amorphous gallium-zinc oxide (2:1 Ga:Zn), Ga atom (neighbours O at 1.80, 1.82 and 1.86 Å; nearest metal Zn at 2.97 Å; 1.78 Å from the defect) at an O vacancy (charge +1; the missing O was bonded to 2 Ga and 1 Zn; nearest metals Ga at 1.7 Å, Ga at 1.8 Å, Zn at 2.2 Å, Zn at 3.0 Å and Ga at 3.0 Å) by HSE06 on r2SCAN geometries (remark: a learned potential made the glass; this form is never the stable one in HSE06) → l = 0 component of the spin population in the atom's PAW augmentation sphere 0.021 electrons, l = 1 projected spin population in the atom's PAW augmentation sphere 0.033 electrons, on-site d spin population (PAW sphere) 0.014 electrons
amorphous In-Ga-Zn oxide (In:Ga:Zn = 2:1:1), In atom (neighbours O at 2.01, 2.07, 2.07 and 2.25 Å; nearest metal Zn at 3.16 Å; 2.31 Å from the defect) at an O vacancy (charge +1; the missing O was bonded to 1 In, 1 Ga and 1 Zn; nearest metals Ga at 1.6 Å, In at 2.3 Å, Zn at 2.6 Å, Ga at 3.4 Å and Zn at 3.5 Å) by LAK on r2SCAN geometries (remark: a learned potential made the glass; this form is never the stable one in HSE06) → l = 0 component of the spin population in the atom's PAW augmentation sphere 0.006 electrons, l = 1 projected spin population in the atom's PAW augmentation sphere 0.017 electrons, on-site d spin population (PAW sphere) 0.011 electrons
amorphous indium-gallium oxide (1:2 In:Ga), Ga atom (neighbours O at 1.79, 1.84 and 1.91 Å; nearest metal Ga at 2.85 Å; 1.88 Å from the defect) with the most spin in its sphere at an O vacancy (charge +1; the missing O was bonded to 2 Ga; nearest metals Ga at 1.7 Å, Ga at 1.9 Å, Ga at 2.6 Å, In at 3.3 Å and In at 3.6 Å) by LAK on r2SCAN geometries (remark: a learned potential made the glass; this form is never the stable one in HSE06) → l = 0 component of the spin population in the atom's PAW augmentation sphere 0.061 electrons, l = 1 projected spin population in the atom's PAW augmentation sphere 0.093 electrons, on-site d spin population (PAW sphere) 0.011 electrons
amorphous 1:1:4 indium-gallium-zinc oxide, O atom (neighbours Zn at 1.91 Å (which has 3 O), Zn at 1.97 Å (4 O), Zn at 2.01 Å (4 O), Zn at 2.03 Å (3 O); 2.7 Å from the defect) at an O vacancy (charge +1; the missing O was bonded to 4 Zn; nearest metals Zn at 1.9 Å, Zn at 2.1 Å, Zn at 2.3 Å, Zn at 3.1 Å and In at 3.5 Å) by HSE06 on r2SCAN geometries (remark: a learned potential made the glass; this form is never the stable one in HSE06) → l = 0 component of the spin population in the atom's PAW augmentation sphere 0.011 electrons, l = 1 projected spin population in the atom's PAW augmentation sphere 0.083 electrons
amorphous indium-zinc oxide (1:2 In:Zn), H atom (neighbours Zn at 1.76 Å (which has 4 O), Zn at 1.78 Å (3 O); nearest O at 2.35 and 2.64 Å) with the most spin in its sphere at interstitial H (charge 0; as H on metal; nearest metals Zn at 1.8 Å, Zn at 1.8 Å, In at 3.0 Å, In at 3.1 Å and Zn at 3.2 Å) by HSE06 on r2SCAN geometries (remark: a learned potential made the glass; the structure isn't a minimum in HSE06; this form is never the stable one in HSE06) → l = 0 component of the spin population in the atom's PAW augmentation sphere 0.219 electrons
amorphous In-Ga oxide (In:Ga = 3:1), In atom (neighbours O at 2.12, 2.16, 2.19, 2.24, 2.25 and 2.27 Å; nearest metal Ga at 3.29 Å; 4.89 Å from the defect) at an O vacancy (charge +1; the missing O was bonded to 2 In and 2 Ga; nearest metals Ga at 1.8 Å, Ga at 2.2 Å, In at 2.5 Å, In at 2.6 Å and In at 3.6 Å) by LAK on r2SCAN geometries (remark: a learned potential made the glass; it may ionize in a larger cell; this form is never the stable one in HSE06) → l = 0 component of the spin population in the atom's PAW augmentation sphere 0.004 electrons, l = 1 projected spin population in the atom's PAW augmentation sphere 0.002 electrons, on-site d spin population (PAW sphere) 0.001 electrons
low-density non-crystalline InGaZnO<sub>4</sub> (mass density 5.53 g/cm³), In atom (neighbours O at 2.05, 2.08, 2.11, 2.16 and 2.22 Å; nearest metal Ga at 3.00 Å; 5.55 Å from the defect) at an O vacancy (charge +1; the missing O was bonded to 2 In and 1 Ga; nearest metals In at 2.0 Å, In at 2.2 Å, Ga at 2.8 Å, Zn at 3.8 Å and Zn at 4.0 Å) by LAK on r2SCAN geometries (remark: a learned potential made the glass; this form is never the stable one in HSE06) → l = 0 component of the spin population in the atom's PAW augmentation sphere 0.001 electrons, l = 1 projected spin population in the atom's PAW augmentation sphere 0.001 electrons, on-site d spin population (PAW sphere) 0.001 electrons
amorphous Ga-Zn oxide (Ga:Zn = 1:2), Zn atom (neighbours O at 1.96, 2.08 and 2.08 Å; nearest metal Zn at 2.75 Å; 1.72 Å from the defect) with the most spin in its sphere at an O vacancy (charge +1; the missing O was bonded to 1 Ga and 2 Zn; nearest metals Zn at 1.7 Å, Ga at 1.9 Å, Zn at 2.5 Å, Zn at 3.4 Å and Zn at 3.4 Å) by DFT (r2SCAN) (remark: a learned potential made the glass; this form is never the stable one in HSE06) → l = 0 component of the spin population in the atom's PAW augmentation sphere 0.075 electrons, l = 1 projected spin population in the atom's PAW augmentation sphere 0.058 electrons, on-site d spin population (PAW sphere) -0.005 electrons
amorphous In-Ga oxide (In:Ga = 1:1), H atom (nearest O at 0.968 and 2.16 Å; its O has Ga at 2.15 Å (which has 5 O), Ga at 2.17 Å (5 O), In at 2.31 Å (5 O)) at interstitial H (charge 0; as a hydroxyl; nearest metals Ga at 2.4 Å, Ga at 2.6 Å, In at 2.7 Å, In at 2.8 Å and Ga at 2.8 Å) by HSE06 on r2SCAN geometries (remark: a learned potential made the glass; this form is never the stable one in HSE06) → l = 0 component of the spin population in the atom's PAW augmentation sphere -0.001 electrons
amorphous 1:3:6 indium-gallium-zinc oxide, O atom (neighbours Zn at 1.94 Å (which has 4 O), Zn at 1.97 Å (5 O), Zn at 2.02 Å (4 O), In at 2.13 Å (4 O); 3.2 Å from the defect) at an O vacancy (charge +1; the missing O was bonded to 1 In, 1 Ga and 1 Zn; nearest metals In at 2.1 Å, Ga at 2.2 Å, Zn at 2.4 Å, Zn at 3.2 Å and Ga at 3.2 Å) by HSE06 on r2SCAN geometries (remark: a learned potential made the glass; it may ionize in a larger cell; this form is never the stable one in HSE06) → l = 0 component of the spin population in the atom's PAW augmentation sphere 0.006 electrons, l = 1 projected spin population in the atom's PAW augmentation sphere 0.035 electrons
amorphous indium-zinc oxide (1:3 In:Zn), In atom (neighbours O at 2.05, 2.09, 2.13, 2.31 and 2.45 Å; nearest metal Zn at 2.96 Å; 5.03 Å from the defect) at an O vacancy (charge +1; the missing O was bonded to 2 In and 2 Zn; nearest metals In at 1.8 Å, Zn at 2.3 Å, In at 2.6 Å, Zn at 3.2 Å and Zn at 3.3 Å) by DFT (r2SCAN) (remark: a learned potential made the glass; it may ionize in a larger cell; this form is never the stable one in HSE06) → l = 0 component of the spin population in the atom's PAW augmentation sphere 0.002 electrons, l = 1 projected spin population in the atom's PAW augmentation sphere 0.000 electrons, on-site d spin population (PAW sphere) 0.001 electrons
amorphous In-Ga-Zn oxide (In:Ga:Zn = 4:2:3), In atom (neighbours O at 2.08, 2.12, 2.12, 2.18 and 2.22 Å; nearest metal In at 3.21 Å; 4.5 Å from the defect) at an O vacancy (charge +1; the missing O was bonded to 3 In; nearest metals In at 2.1 Å, In at 2.1 Å, In at 2.5 Å, Zn at 2.9 Å and In at 3.3 Å) by DFT (r2SCAN) (remark: a learned potential made the glass; it may ionize in a larger cell; this form is never the stable one in HSE06) → l = 0 component of the spin population in the atom's PAW augmentation sphere 0.007 electrons, l = 1 projected spin population in the atom's PAW augmentation sphere 0.000 electrons, on-site d spin population (PAW sphere) 0.000 electrons
amorphous indium-zinc oxide (1:1 In:Zn), In atom (neighbours O at 2.09, 2.09, 2.11, 2.23, 2.29 and 2.59 Å; nearest metal Zn at 2.89 Å; 4.53 Å from the defect) at interstitial H (charge 0; as H on metal; nearest metals Zn at 1.8 Å, Zn at 1.8 Å, Zn at 2.9 Å, Zn at 3.1 Å and In at 3.6 Å) by DFT (r2SCAN) (remark: a learned potential made the glass; this form is never the stable one in HSE06) → l = 0 component of the spin population in the atom's PAW augmentation sphere -0.001 electrons, l = 1 projected spin population in the atom's PAW augmentation sphere 0.000 electrons, on-site d spin population (PAW sphere) 0.001 electrons
amorphous Ga-Zn oxide (Ga:Zn = 1:5), O atom (neighbours Ga at 1.83 Å (which has 3 O), Zn at 1.99 Å (4 O), Zn at 2.06 Å (4 O), Zn at 2.11 Å (4 O); 3.25 Å from the defect) at an O vacancy (charge +1; the missing O was bonded to 1 Ga and 3 Zn; nearest metals Ga at 1.8 Å, Zn at 2.3 Å, Zn at 2.3 Å, Zn at 2.4 Å and Zn at 3.5 Å) by LAK on r2SCAN geometries (remark: a learned potential made the glass; this form is never the stable one in HSE06) → l = 0 component of the spin population in the atom's PAW augmentation sphere 0.003 electrons, l = 1 projected spin population in the atom's PAW augmentation sphere 0.042 electrons
glassy Ga<sub>2</sub>O<sub>3</sub>, Ga atom (neighbours O at 1.87, 1.90 and 1.90 Å; H at 1.72 Å; nearest metal Ga at 2.89 Å; 1.57 Å from the defect) at an O vacancy holding one H (charge 0; as H on metal; the missing O was bonded to 3 Ga; nearest metals Ga at 1.6 Å, Ga at 2.0 Å, Ga at 2.1 Å, Ga at 3.3 Å and Ga at 3.4 Å) by HSE06 on r2SCAN geometries (remark: a learned potential made the glass; this form is never the stable one in HSE06) → l = 0 component of the spin population in the atom's PAW augmentation sphere 0.030 electrons, l = 1 projected spin population in the atom's PAW augmentation sphere 0.031 electrons, on-site d spin population (PAW sphere) 0.016 electrons
amorphous 1:1:2 indium-gallium-zinc oxide, O atom (neighbours Ga at 1.87 Å (which has 4 O), Zn at 1.94 Å (4 O), In at 2.07 Å (3 O); 3.43 Å from the defect) at an O vacancy (charge +1; the missing O was bonded to 1 In, 1 Ga and 2 Zn; nearest metals In at 1.6 Å, Zn at 2.3 Å, Zn at 2.5 Å, Ga at 2.7 Å and Zn at 3.5 Å) by HSE06 on r2SCAN geometries (remark: a learned potential made the glass; this form is never the stable one in HSE06) → l = 0 component of the spin population in the atom's PAW augmentation sphere 0.004 electrons, l = 1 projected spin population in the atom's PAW augmentation sphere 0.062 electrons